First-principles data

r²SCAN gives Zr3Ni8Au (space group P3m1) an elastic shear modulus of 77.5 GPa, a Young's modulus of 204 GPa, a transverse contraction ratio of 0.32, a density ρ of 9.69 g/cm3, a bulk modulus (K) of 187 GPa and a universal anisotropy factor AU of 0.24.
r²SCAN predicts that Ba2Zn2Si (space group C2/m) has an elastic shear modulus of 18.7 GPa, a Young's modulus of 46.7 GPa, a transverse contraction ratio of 0.25, a density ρ of 4.72 g/cm3, a bulk modulus (K) of 30.9 GPa and a universal anisotropy factor AU of 0.27.
r²SCAN gives La2Pd12Si7 (space group P-3) an elastic shear modulus of 56.8 GPa, a Young's modulus of 152 GPa, a transverse contraction ratio of 0.34, a density ρ of 8.57 g/cm3, a bulk modulus (K) of 154 GPa and a universal anisotropy factor AU of 0.39.
r²SCAN gives Zr3C2 (space group P-3m1) an elastic shear modulus of 55.2 GPa, a Young's modulus of 147 GPa, a transverse contraction ratio of 0.33, a density ρ of 6.28 g/cm3, a bulk modulus (K) of 144 GPa and a universal anisotropy factor AU of 6.4.
r²SCAN predicts that Fe14CoSi (space group Cmmm) has an elastic shear modulus of 75.6 GPa, a Young's modulus of 199 GPa, a transverse contraction ratio of 0.31, a density ρ of 7.78 g/cm3, a bulk modulus (K) of 177 GPa and a universal anisotropy factor AU of 1.6.
r²SCAN gives Bi2GeO5 (space group C2/c) an elastic shear modulus of 25.3 GPa, a Young's modulus of 65.0 GPa, a transverse contraction ratio of 0.29, a density ρ of 7.52 g/cm3, a bulk modulus (K) of 49.2 GPa and a universal anisotropy factor AU of 3.5.
r2SCAN+U gives AgNiO(AsO4) (space group P-1) an elastic shear modulus of 43.3 GPa, a Young's modulus of 109 GPa, a transverse contraction ratio of 0.26, a density ρ of 5.56 g/cm3, a bulk modulus (K) of 66.0 GPa and a universal anisotropy factor AU of 1.2.
r²SCAN gives Co2Ni4Cu (space group R-3m) an elastic shear modulus of 94.8 GPa, a Young's modulus of 247 GPa, a transverse contraction ratio of 0.31, a density ρ of 9.23 g/cm3, a bulk modulus (K) of 211 GPa and a universal anisotropy factor AU of 1.4.
r²SCAN gives LaMgNi2P2 (space group P-3m1) an elastic shear modulus of 54.9 GPa, a Young's modulus of 142 GPa, a transverse contraction ratio of 0.29, a density ρ of 5.93 g/cm3, a bulk modulus (K) of 105 GPa and a universal anisotropy factor AU of 2.1.
r²SCAN gives MgHfIrAl (space group F-43m) an elastic shear modulus of 72.0 GPa, a Young's modulus of 188 GPa, a transverse contraction ratio of 0.30, a density ρ of 10.8 g/cm3, a bulk modulus (K) of 157 GPa and a universal anisotropy factor AU of 1.8.
r²SCAN gives Li2MgTl (space group Fm-3m) an elastic shear modulus of 20.4 GPa, a Young's modulus of 50.0 GPa, a transverse contraction ratio of 0.23, a density ρ of 5.35 g/cm3, a bulk modulus (K) of 30.4 GPa and a universal anisotropy factor AU of 4.9.
r2SCAN+rVV10 gives C2H7N7 (space group Pnma) an elastic shear modulus of 6.1 GPa, a Young's modulus of 16.1 GPa, a transverse contraction ratio of 0.32, a density ρ of 1.40 g/cm3, a bulk modulus (K) of 12.0 GPa and a universal anisotropy factor AU of 7.4.
r²SCAN gives SnIrS (space group P21/c) an elastic shear modulus of 72.0 GPa, a Young's modulus of 182 GPa, a transverse contraction ratio of 0.26, a density ρ of 9.98 g/cm3, a bulk modulus (K) of 126 GPa and a universal anisotropy factor AU of 0.45.
r²SCAN gives Pd7Pt4Ag (space group P-3m1) an elastic shear modulus of 58.4 GPa, a Young's modulus of 160 GPa, a transverse contraction ratio of 0.37, a density ρ of 14.9 g/cm3, a bulk modulus (K) of 199 GPa and a universal anisotropy factor AU of 1.1.
r²SCAN predicts that FePdPtAu (space group P4mm) has an elastic shear modulus of 48.0 GPa, a Young's modulus of 132 GPa, a transverse contraction ratio of 0.38, a density ρ of 15.2 g/cm3, a bulk modulus (K) of 184 GPa and a universal anisotropy factor AU of 0.93.
r²SCAN gives AlB2-type CaGa2 (space group P6/mmm) an elastic shear modulus of 34.8 GPa, a Young's modulus of 84.9 GPa, a transverse contraction ratio of 0.22, a density ρ of 4.35 g/cm3, a bulk modulus (K) of 44.8 GPa and a universal anisotropy factor AU of 1.3.
r²SCAN predicts that GdRhSi3 (space group I4mm) has an elastic shear modulus of 61.7 GPa, a Young's modulus of 160 GPa, a transverse contraction ratio of 0.29, a density ρ of 6.73 g/cm3, a bulk modulus (K) of 128 GPa and a universal anisotropy factor AU of 0.06.
r²SCAN gives CaTiGeO5 (space group C2/c) an elastic shear modulus of 36.8 GPa, a Young's modulus of 100 GPa, a transverse contraction ratio of 0.36, a density ρ of 4.13 g/cm3, a bulk modulus (K) of 118 GPa and a universal anisotropy factor AU of 50.
r²SCAN gives Ta2Ru3 (space group I4/mmm) an elastic shear modulus of 90.8 GPa, a Young's modulus of 243 GPa, a transverse contraction ratio of 0.34, a density ρ of 14.1 g/cm3, a bulk modulus (K) of 251 GPa and a universal anisotropy factor AU of 0.42.
r²SCAN gives TaCoGa (space group P-62m) an elastic shear modulus of 109 GPa, a Young's modulus of 279 GPa, a transverse contraction ratio of 0.28, a density ρ of 12.2 g/cm3, a bulk modulus (K) of 207 GPa and a universal anisotropy factor AU of 0.22.
r²SCAN gives CoAl3 (space group Cmcm) an elastic shear modulus of 85.4 GPa, a Young's modulus of 209 GPa, a transverse contraction ratio of 0.22, a density ρ of 4.26 g/cm3, a bulk modulus (K) of 123 GPa and a universal anisotropy factor AU of 0.46.
r²SCAN gives VAlGe (space group P4/nmm) an elastic shear modulus of 64.2 GPa, a Young's modulus of 166 GPa, a transverse contraction ratio of 0.29, a density ρ of 5.43 g/cm3, a bulk modulus (K) of 130 GPa and a universal anisotropy factor AU of 1.4.
r²SCAN gives BaAu2F8 (space group I422) an elastic shear modulus of 9.6 GPa, a Young's modulus of 25.7 GPa, a transverse contraction ratio of 0.34, a density ρ of 5.61 g/cm3, a bulk modulus (K) of 25.7 GPa and a universal anisotropy factor AU of 0.66.
r2SCAN+U gives LaFe2SnO6 (space group P1) an elastic shear modulus of 57.2 GPa, a Young's modulus of 152 GPa, a transverse contraction ratio of 0.33, a density ρ of 6.24 g/cm3, a bulk modulus (K) of 140 GPa and a universal anisotropy factor AU of 0.40.
r²SCAN gives Hf2TaC2 (space group C2/c) an elastic shear modulus of 139 GPa, a Young's modulus of 340 GPa, a transverse contraction ratio of 0.22, a density ρ of 13.1 g/cm3, a bulk modulus (K) of 203 GPa and a universal anisotropy factor AU of 0.34.
r²SCAN predicts that Sr2RuN2 (space group I4/mmm) has an elastic shear modulus of 39.0 GPa, a Young's modulus of 99.4 GPa, a transverse contraction ratio of 0.27, a density ρ of 5.26 g/cm3, a bulk modulus (K) of 72.0 GPa and a universal anisotropy factor AU of 0.49.
r²SCAN predicts that Lu3Co (space group Pnma) has an elastic shear modulus of 23.1 GPa, a Young's modulus of 61.1 GPa, a transverse contraction ratio of 0.32, a density ρ of 10.5 g/cm3, a bulk modulus (K) of 57.6 GPa and a universal anisotropy factor AU of 0.89.
r2SCAN+U predicts that alpha-NaFeO2 has an elastic shear modulus of 80.9 GPa, a Young's modulus of 200 GPa, a transverse contraction ratio of 0.24, a density ρ of 4.33 g/cm3, a bulk modulus (K) of 126 GPa and a universal anisotropy factor AU of 0.24. Experimentally, NaFeO2 (phase not stated) has a density of 4.05 g/cm³.
r²SCAN gives Zr3Au4Sn4 (space group I-42m) an elastic shear modulus of 41.9 GPa, a Young's modulus of 111 GPa, a transverse contraction ratio of 0.32, a density ρ of 9.54 g/cm3, a bulk modulus (K) of 102 GPa and a universal anisotropy factor AU of 0.38.
r²SCAN predicts that YFe2Al (space group Pmma) has an elastic shear modulus of 55.1 GPa, a Young's modulus of 137 GPa, a transverse contraction ratio of 0.25, a density ρ of 5.45 g/cm3, a bulk modulus (K) of 89.8 GPa and a universal anisotropy factor AU of 0.99.
r²SCAN predicts that BaGaAl (space group P4/nmm) has an elastic shear modulus of 22.7 GPa, a Young's modulus of 53.1 GPa, a transverse contraction ratio of 0.17, a density ρ of 4.64 g/cm3, a bulk modulus (K) of 24.4 GPa and a universal anisotropy factor AU of 1.4.
r²SCAN predicts that V3Sb2S6 (space group P63/mcm) has an elastic shear modulus of 28.5 GPa, a Young's modulus of 72.7 GPa, a transverse contraction ratio of 0.28, a density ρ of 4.40 g/cm3, a bulk modulus (K) of 53.7 GPa and a universal anisotropy factor AU of 3.9.